{"compound": "monoclinic MgZn2Cd2O5", "space_group": "Cm, No. 8", "method": "SevenNet-l3i5 (machine-learned potential)", "mixing energy relative to MgZn4O5 and MgCd4O5 in the Cm structure [meV atom⁻¹]": 10.72}